Calculated properties

Calculations on Al_Ga near the a-HfO2/a-InGaZnO4 interface (6.4 Å into the a-InGaZnO4 from interface 1) with TASK (remark: one site in one model; shallow levels aren't counted) yield a stable charge state across the a-InGaZnO4 band gap of 0.00 e. Calculations on La substituting for Hf paired with an O vacancy at the 180° domain wall on (100) in polar orthorhombic (Pca2₁) HfO2 (with the tetragonal pattern reversed and the polar layers in register, charge +1, defect at (0, 0, 0) and (0.25, -0.25, -0.25) of the non-polar parent's cell, 3-fold O site, one defect per 51 Å² of wall, wall moving with oxygen crossing the cation plane) with PBEsol on r²SCAN+rVV10 geometries (remark: not checked against measurements; the wall slides freely from some places; uncorrected for its images' field, which can attract the wall) yield an overall DW propagation barrier across the defect site (easier direction) of 1.057 eV and an overall activation energy for the domain wall to cross the defect, harder direction of 1.315 eV. Calculations on the reaction O-H* + SiMe3(NMe2) → O-SiMe3* + HNMe2 (SiMe3(NMe2) = (dimethylamino)trimethylsilane) on a-Ta2O5 with a surface OH coverage of 4.7 per nm² (1.27 nm² surface unit cell, gas-phase pressure of 10 Pa) with transition-state theory on rev-vdW-DF2//r²SCAN+rVV10 (remark: not checked against measurements; one patch of a glass that a learned potential made; the slab has a lower form; with estimated vibrations) yield an Arrhenius-form activation energy for release of the gaseous product from the surface at 250 °C of 0.25 eV and a log10[k_des(product) (s⁻¹)] at 250 °C of 12.8. Calculations on an O atom (bonded to 1 In, 1 Ga and 2 Zn; 2.93 Å from the defect) at interstitial H (charge -1; as H on metal; nearest metals Ga at 1.7 Å, Zn at 1.8 Å, Ga at 2.9 Å, Zn at 2.9 Å and Ga at 3.2 Å) in glassy InGaZnO4 with HSE06 on r²SCAN geometries (remark: such values missed their lab check; a learned potential made the glass; usually not the lowest form at this charge) yield a C_Q(¹⁷O) of 3.05 MHz. Calculations on O vacancy near the amorphous HfO2/amorphous InGa3Zn2O8 interface (2.5 Å deep in the a-InGa3Zn2O8 layer measured from interface 1, bonded to 2 Ga and 1 In) with HISS (remark: one site in one model; shallow levels aren't counted; includes a wider rearrangement of the stack; a lower structure may be missing) yield a most stable defect charge state with the Fermi energy at the amorphous InGa3Zn2O8 valence-band edge of 2 e and a stable charge q with the Fermi energy at the amorphous InGa3Zn2O8 conduction-band edge of 0.00 e. Calculations on gaseous TeOBr2 (name: dibromooxotellurium) with ωB97M-V//ωB97X-D3(BJ) yield a tellurium 5p content of the orbital containing the added electron in the relaxed negative ion of 57 %, an oxygen 2p content of the orbital containing the added electron in the relaxed negative ion of 26 %, a bromine 4p content of the orbital containing the added electron in the relaxed negative ion of 15 % and an RMS orbital radius of the additional electron in the relaxed negative ion of 1.9 Å. Calculations on Cl interstitial in amorphous In-Zn-O (In:Zn = 1:2) (charge -1, as a chloride ion, with Cl bonded to Zn at 2.25 Å, Zn at 2.53 Å, In at 2.59 Å) with r²SCAN (remark: a learned potential made the glass) yield a harmonic wavenumber of the highest localised defect vibration (host immobilised) of 304 cm^-1 and a q_Bader of that Cl of -0.67 e. Calculations on a free-standing 2.33 nm thick (110) film of IrAl (space group Pm-3m) (11 atomic layers, 300 K, current along [001], by projection on atomic spheres) with r²SCAN yield a layer-resolved ballistic conductance fraction (layer 1 from the top, mixed Al–Ir plane) of 17.2 %, a layer-resolved ballistic conductance fraction (layer 2 from the top, mixed Al–Ir plane) of 11.0 %, a layer-resolved ballistic conductance fraction (layer 3 from the top, mixed Al–Ir plane) of 7.5 %, a layer-resolved ballistic conductance fraction (layer 4 from the top, mixed Al–Ir plane) of 5.7 %, a layer-resolved ballistic conductance fraction (layer 5 from the top, mixed Al–Ir plane) of 5.7 % and a layer-resolved ballistic conductance fraction (layer 6 from the top, mixed Al–Ir plane) of 5.9 %. Calculations on gaseous Si(nPr)(OMe) (name: methoxo(propyl)silicon) with ωB97M-V without VV10//ωB97X-D3(BJ) yield a dipole moment of 0.74 D. With r²SCAN, we obtain for antipolar orthorhombic (Pbca) HfO2 with Sc on 6.25% of the cation sites and compensating vacancies on 1.56% of the O sites (clamped to the polar phase's (001) plane at -3% biaxial strain, in its own lowest orientation, one quasi-random Hf30Sc2O63 cell) (remark: not checked against measurements) a total energy difference with respect to the Pca2_1 ferroelectric film of -85.6 meV per formula unit. With ωB97M-V//ωB97X-D3(BJ), we obtain for gaseous InCl2(OPh) (name: dichloro(phenoxo)indium) a C 2p character of the orbital vacated on vertical ionization of 77 %, an O 2p character of the orbital vacated on vertical ionization of 19 % and a root-mean-square radius of the orbital emptied on vertical ionisation of 2.0 Å. Calculations on the C-vacancy pair (C_O–V_O) in beta-Ga2O3 (space group C2/m) (charge -2, on the O site with 3 Ga at 1.84 to 1.94 Å and the O site with 4 Ga at 1.87 to 2.07 Å, atom: O with 4 Ga at 1.82 to 2.27 Å, 2.8 Å from the defect) with r²SCAN yield a net Bader charge on O in the ground state of -1.32 e and a shift in the QTAIM atomic charge of O from its value in the defect-free crystal of -0.01 e. Calculations on an In atom (bonded to 5 O; to 6 O without the defect; 2.47 Å from the defect) at an O vacancy holding one H (charge +1; as H on metal; the missing O was bonded to 1 In, 1 Ga and 2 Zn; nearest metals Ga at 1.7 Å, Zn at 2.1 Å, In at 2.5 Å, Zn at 2.8 Å and Zn at 3.5 Å) in amorphous multicomponent oxide with In, Ga and Zn cations in a mole ratio of 4:2:3 with LAK on r²SCAN geometries (remark: such values missed their lab check, which had only other elements; a learned potential made the glass; the sign means little, as η is near 1) yield a QCC C_Q for In-115 of -276 MHz. Calculations on a 6-atom Rh nanocluster on the (101) face of α-cristobalite SiO2 carrying 2.4 Me3SiO groups/nm² and 2.4 OH groups/nm² (lowest-lying isomer found, unreacted with the support) with HSE06+D3(BJ)//r²SCAN+rVV10 (remark: the same calculation in r2SCAN+rVV10 missed its lab check; may include a change of the surface itself; an atom lies within the surface; rests on an intact structure that is metastable against reacting with the surface) yield an energy to split into supported clusters of 4 and 2 atoms of 3.06 eV. With r²SCAN ΔSCF on r²SCAN+rVV10 geometries, we obtain for a Cl atom (in ClIn; bonded to In) of reacted InCl3 (split into ClIn (on Cu) and 2 × Cl (on Cu)) on bare Cu(111) (coverage 1.14 per nm²) (remark: its lab check passed, but had no case like this; other products may be lower; a charge-transfer final state, so the main line may lie higher) a Cl 2p3/2 binding energy (referenced to the Fermi level, calibrated to one measured line) of 198.09 eV. With one-shot HSE06 on r²SCAN+rVV10 orbitals and geometries, we obtain for a free-standing (-111) slab of monoclinic (P21/c) HfO2 with 8 cation layers (double-sided H2O adsorption, 4 per side per 44 Å² cell) (remark: not checked against measurements; some molecules are loosely bound and turn easily; sensitive to the arrangement of H; the k-mesh can miss a band edge) a mean ionization potential (IP) of the top and bottom surfaces of 6.22 eV, an average electron affinity (EA) of the top and bottom surfaces of 0.61 eV and a calculated bandgap (counting any surface states) of 5.62 eV. Calculations on polar Pca2₁ ZrO2 containing Sr on 3.12% of cation sites together with compensating O-site vacancies on 1.56% of O sites ((111) layer biaxially strained by -1%, one Zr31SrO63 quasirandom cell, no configurational averaging) with r²SCAN+rVV10 yield an average effective coordination number of Sr of 6.3, an average bond length of Sr of 2.436 Å, an average effective coordination number of Zr of 6.7, an average bond length of Zr of 2.137 Å, an average effective coordination number of O of 3.4 and an average bond length of O of 2.138 Å. With TASK, we obtain for a Si dangling bond (backed by two Si and one O) near the interface of SiO2 on Si(001) (model 3) (z = 0.8 Å into Si, with z = 0 at interface 2) (remark: one site in one model; the same calculation in HSE06 failed its lab check) a Hubbard U of the defect level, U_eff, with q = 0 as the middle charge state of 0.93 eV. With PBE0-D3(BJ)//ωB97X-D3(BJ), we obtain for the gas-phase dissociative ionization e⁻ + WF5(OSiMe3) → WF5⁺ + OSiMe3 + 2 e⁻ (remark: not checked against measurements) a thermodynamic threshold energy at 0 K of 13.64 eV. Calculations on an In atom (neighbours O at 2.06, 2.15, 2.20 and 2.23 Å; H at 1.93 Å; nearest metal Zn at 2.95 Å; 1.87 Å from the defect) at an O vacancy holding two H (charge +2; as one H on metal and a hydroxyl; the missing O was bonded to 3 In and 1 Zn; nearest metals In at 1.9 Å, In at 2.3 Å, Zn at 2.6 Å, In at 2.8 Å and In at 3.4 Å) in amorphous multicomponent oxide with In, Ga and Zn cations in a mole ratio of 10:1:1 with r²SCAN (remark: such values missed their lab check, which had only other elements; a learned potential made the glass) yield a QCC C_Q for In-115 of 286 MHz and a ηQ of 0.43. Calculations on the formation of P(O)(OH)2(OGe(GeH3)3) and H2O from H3PO4 and Ge(OH)(GeH3)3 in water (1 M in pure H2O, no dissociation, no explicit solvent waters) with LC-ωPBE-D3(BJ)/SMD//B3LYP-D4 (remark: checked against only a few measurements) yield a reaction free energy at 25 °C of -20.5 kJ mol⁻¹. With harmonic transition-state theory on optB88-vdW//rev-vdW-DF2, we obtain for the reaction Mo(N(CH3)2)3N* + H* → Mo(N(CH3)2)2N* + HN(CH3)2* on Mo/N-terminated β-Mo2N(001) (remark: the same calculation in rev-vdW-DF2 missed its lab check on barriers) a log10 k_fwd (s⁻¹ per site, unit coverages) at 200 °C of -3.4, a log10 k_fwd (s⁻¹ per site, unit coverages) at 300 °C of -0.5, a log10 k_fwd (s⁻¹ per site, unit coverages) at 400 °C of 1.5 and a log10 of the reverse reaction rate per site in s⁻¹ at unit coverages and 300 °C of 0.1. Calculations on the gas-phase dissociative electron attachment e⁻ + HfCl4(SMe2) → HfCl3(SMe2) + Cl⁻ with r²SCAN-D4//ωB97X-D3(BJ) (remark: not checked against measurements) yield a thermodynamic threshold energy at 0 K of 1.53 eV. With scalar-relativistic LDA, we obtain for a two-atom system of uncharged O and V in free space (lowest state found, referenced to the free atoms) (remark: not checked against measurements) an interaction energy at a separation of 0.4 Å of 794.6 eV, an interaction energy at a separation of 0.45 Å of 580.1 eV, an interaction energy at a separation of 0.5 Å of 420.9 eV, an interaction energy at a separation of 0.6 Å of 219.7 eV, an interaction energy at a separation of 0.7 Å of 114.2 eV and an interaction energy at a separation of 0.8 Å of 59.89 eV. With r²SCAN+rVV10, we obtain for the reaction C2H5* → H* + C2H4(g) (β-hydride elimination; the group's β H atom goes to a surface Si atom that is two bonds from its site) at the two atoms of one dimer (Si-C2H5 and Si-H) on otherwise clean Si(001)-2×1 (2.36 nm² cell) (remark: a state with two lone dangling bonds may have a lower, spin-polarized form) a ZPE(separated products) − ZPE(initial state) of -0.18 eV. With r²SCAN+rVV10, we obtain for sphalerite-type GaN with Zn and Si occupying 16.7% and 16.7% of the cation sublattice, respectively (zero pressure, one Ga32Zn8Si8N48 SQS) an average QTAIM atomic charge of Ga of 1.66 e, an average QTAIM atomic charge of Si of 3.14 e, an average QTAIM atomic charge of Zn of 1.11 e and an average QTAIM atomic charge of N of -1.81 e. Calculations on Al(NMe2)3 adsorbed on Ru(0001), with a full layer of H in fcc hollows (intact molecule, surface coverage 0.99 nm^-2) with rev-vdW-DF2 (remark: not checked against measurements; counts from the monomer, though the vapour can be largely dimers; a bond of the surface opens) yield an adsorption energy (negative if bound) of -0.95 eV. With LAK on r²SCAN geometries, we obtain for an O atom (bonded to 3 In at 2.09 to 2.13 Å) in a-In-Zn-O (cation ratio In:Zn = 5:1) (undefected host, quenched structure no. 1) (remark: such values missed their lab check; a learned potential made the glass) a C_Q(¹⁷O) of 4.77 MHz. With r²SCAN-D4//ωB97X-D3(BJ), we obtain for the gas-phase dissociative ionization e⁻ + PHMe → PH⁺ + CH3 + 2 e⁻ (remark: not checked against measurements) a thermodynamic threshold energy at 0 K of 13.10 eV. Calculations on the intermediate in the aqueous cleavage of the Si-O bond of SiH2(OH)-OSiH3 (a cluster model of hydrogen silsesquioxane) by OH⁻ (3 further explicit waters, etchant at 1 mol/L, associative path; at this point: adduct) with B3LYP-D4/C-PCM yield a Si–O_LG distance (LG: leaving group) of 1.841 Å. With r²SCAN, we obtain for Rh self-diffusion along the Σ3 (111)[1-10] symmetric tilt grain boundary in fcc Rh (remark: this method missed its lab check) a vacancy formation energy of Rh of 1.62 eV and an E_f(Rh_i) of 6.41 eV. With rev-vdW-DF2, we obtain for CH3CH2CH2 adsorbed on Si-terminated CoSi2(111) a q_ads (Bader) of -0.57 e, a Δφ on adsorption at 1.12 nm² per adsorbate of -0.30 eV and a harmonic ν_max of the adsorbate of 3006 cm^-1.